EAM (force field) predicts that Ag3Pd5 (space group Cmmm) (-0.8% uniaxial strain along [010]) has a volume of 15.4 A^3/atom.
HSE predicts that Co3CuNbTa (space group R3m) (-1.5% biaxial strain in the (0001) plane) has a volume of 12.4 A^3/atom.
GGA-PBEsol gives Au4KNb2S8Tl (space group Pm) a volume of 26.0 A^3/atom.
r2SCAN+SOC gives Pb3Si2C3 (space group Fmm2) a volume of 19.7 A^3/atom.
r²SCAN predicts that F4La2SrTe2 (space group I4/mmm) has a volume of 21.3 A^3/atom.
HSE predicts that Mo3GaC2 (space group P63/mmc) has a volume of 12.2 A^3/atom.
vdW-DF predicts that GaMgSe2Te2Tl (space group C2) has a volume of 34.3 A^3/atom.
HSE06+D3 gives Br2ClY (space group C2/m) a volume of 35.3 A^3/atom.
GGA-PBEsol predicts that ordered Mg0.6Zn0.4Se (space group I-4m2) has a volume of 24.6 A^3/atom.
PBEsol+D3 predicts that B5PAsSb3 (space group Imm2) (at 1 GPa) has a volume of 15.6 A^3/atom.
GGA-PBEsol gives GaIn6N8Y (space group P3m1) a volume of 15.3 A^3/atom.
MACE-MPA-0 (machine-learned potential) predicts that Pb2ZrTiO6 (space group Cm) (-1.5% biaxial strain in the (010) plane) has a volume of 14.1 A^3/atom.
PET-OMAD-S (machine-learned potential) predicts that GaRbTe2 (space group I4/mcm) has a volume of 32.8 A^3/atom.
r2SCAN+SOC predicts that CTaW (space group Cm) has a volume of 13.0 A^3/atom.
rev-vdW-DF2 predicts that Au2BaSnTe4 (space group I222) has a volume of 35.2 A^3/atom.
HSE gives SnGe2SiO8 (space group C2/m) a volume of 9.5 A^3/atom.
rVV10 predicts that TiSe3 (space group Cmcm) has a volume of 22.6 A^3/atom.
HSEsol gives CrNiP (space group P-62m) a volume of 11.7 A^3/atom.
MACE-MPA-0+D3(BJ) (machine-learned potential) gives AgAu3Cs6I2 (space group I4mm) a volume of 41.2 A^3/atom.
rev-vdW-DF2 gives Ba2CuZn (space group R3m) (at 4.5 GPa) a volume of 27.2 A^3/atom.
BEEF-vdW gives CNTaV (space group P-6m2) a volume of 11.8 A^3/atom.
HSE predicts that Al2CdLaPt2 (space group P-3m1) has a volume of 19.9 A^3/atom.
rVV10 gives I6MnSr2 (space group P-31m) a volume of 41.5 A^3/atom.
PET-MAD-S 1.6 (machine-learned potential) gives B3N2P (space group C222) a volume of 7.8 A^3/atom.
r²SCAN gives BiLi2Rb4Sb (space group Amm2) (+1.5% uniaxial strain along [001]) a volume of 40.8 A^3/atom.
r2SCAN+SOC predicts that Cd5Se2Te4Zn (space group P3m1) has a volume of 31.9 A^3/atom.
r2SCAN+SOC gives C2HfNb2 (space group Immm) a volume of 13.9 A^3/atom.
GGA-PBEsol predicts that Co2CuSi2 (space group P4/mbm) has a volume of 11.0 A^3/atom.
SevenNet-0 (machine-learned potential) predicts that double perovskite Ba2O6ScTa (space group Fm-3m) has a volume of 14.4 A^3/atom.
r²SCAN gives As2MgPb2 (space group C2/m) a volume of 27.0 A^3/atom.
r²SCAN gives AsInS4 (space group I-4) a volume of 26.3 A^3/atom.
GGA-PBEsol gives ordered ZrIn0.5Al0.5 (space group P4/mmm) (+0.5% biaxial strain in the (100) plane) a volume of 20.1 A^3/atom.